Relaxed structures from a DFT study of the aqueous cleavage of the Ge-Se bond of GeH2(OH)-SeGeH3 (a cluster model of GeSe) by acid hydrolysis with H3O⁺; 3 further explicit waters

They can include metastable forms and fragments. Learned potentials proposed many of the starting structures.

The reactants' complex (2 Ge, 15 H, 5 O and 1 Se atoms, charge +1, singlet), relaxed in B3LYP-D4 in a continuum of water:
23
pbc="F F F"
O 1.103 0.625 1.457
Ge -0.231 1.948 1.666
Se -1.629 1.974 -0.224
Ge -2.887 -0.034 0.238
O 2.622 0.982 -0.558
O 0.586 0.3 -2.23
O 0.31 -1.77 1.34
O 0.332 -2.292 -1.299
H 1.751 0.763 0.664
H -0.931 1.459 2.932
H 0.595 3.23 1.727
H -4.357 0.326 -0.016
H -2.626 -0.414 1.703
H -2.398 -1.12 -0.729
H 0.518 0.527 -3.171
H 3.354 0.347 -0.6
H 2.007 0.733 -1.292
H 0.435 -1.403 -1.714
H -0.116 0.818 -1.781
H 0.757 -0.361 1.423
H -0.607 -1.846 1.649
H 1.125 -2.786 -1.556
H 0.288 -2.008 0.371

The products' complex (2 Ge, 15 H, 5 O and 1 Se atoms, charge +1, singlet), relaxed in B3LYP-D4 in a continuum of water:
23
pbc="F F F"
O 2.207 0.879 0.72
Ge 1.015 2.122 1.299
Se -1.618 1.694 -2.042
Ge 0.221 0.221 -2.503
O -2.327 -2.02 -0.305
O 1.602 -1.7 1.315
O -0.646 1.382 1.17
O -0.859 -1.124 1.637
H 2.362 0.934 -0.238
H 1.273 2.252 2.794
H 1.073 3.343 0.384
H 0.06 -0.355 -3.918
H 0.255 -0.889 -1.445
H 1.457 1.128 -2.402
H 2.055 -1.968 2.131
H -2.302 -1.358 -1.016
H -1.974 -2.83 -0.708
H -2.639 0.636 -2.15
H 0.117 -1.447 1.532
H 1.922 -0.78 1.12
H -1.029 1.5 0.269
H -1.412 -1.51 0.872
H -0.812 -0.107 1.484

An intermediate (2 Ge, 15 H, 5 O and 1 Se atoms, charge +1, singlet), relaxed in B3LYP-D4 in a continuum of water:
23
pbc="F F F"
O 1.053 0.84 1.528
Ge -0.164 2.142 1.423
Se -1.686 1.519 -0.44
Ge -3.092 -0.149 0.711
O 2.822 1.045 -0.45
O 1.451 -0.007 -2.539
O 0.305 -1.781 1.221
O -0.157 -1.934 -1.463
H 1.745 0.92 0.807
H -1.029 2.099 2.677
H 0.458 3.461 0.966
H -4.376 0.64 0.967
H -2.334 -0.532 1.981
H -3.228 -1.268 -0.321
H 2.008 -0.414 -3.219
H 3.616 0.51 -0.3
H 2.372 0.636 -1.236
H 0.884 -0.743 -2.191
H -0.746 0.53 -1.001
H 0.533 -0.832 1.382
H -0.509 -1.929 1.727
H 0.08 -2.83 -1.747
H -0.006 -1.924 -0.482

An intermediate (2 Ge, 15 H, 5 O and 1 Se atoms, charge +1, singlet), relaxed in B3LYP-D4 in a continuum of water:
23
pbc="F F F"
O 1.62 0.336 0.978
Ge 1.271 1.03 -0.653
Se 2.18 -1.562 -1.766
Ge 0.102 -2.754 -1.486
O -0.417 -1.196 2.003
O -1.755 2.59 0.99
O 0.59 2.74 0.069
O -2.457 0.017 0.672
H 2.455 -0.16 0.992
H -0.074 0.634 -1.231
H 2.471 1.608 -1.383
H 0.245 -3.452 -0.127
H -0.016 -3.757 -2.641
H -1.038 -1.727 -1.492
H -2.044 1.639 0.883
H -0.277 -2.105 1.699
H 0.355 -0.69 1.651
H 1.88 -1.158 -3.152
H -1.802 2.772 1.942
H 1.18 3.208 0.686
H -0.365 2.701 0.493
H -1.737 -0.484 1.135
H -2.366 -0.23 -0.262
